{"compound": "IrNi5", "space_group": "#8", "system": "(010) surface, 5.1 Å film", "method": "DFT-HSE06", "DOS within ~0.2 eV of E_F [states/eV per atom]": 0.203, "near-E_F spin polarization [%]": -9.93, "highest spin moment of any atom [Bohr magnetons]": 1.168}
{"compound": "Pt4Ni4Ga", "system": "(100) film, about 8 Å thick (on the ordered crystal's own axes), with Au for the outermost Ni", "method": "DFT-PBEsol", "DOS within ~0.2 eV of E_F [states/eV per atom]": 0.973}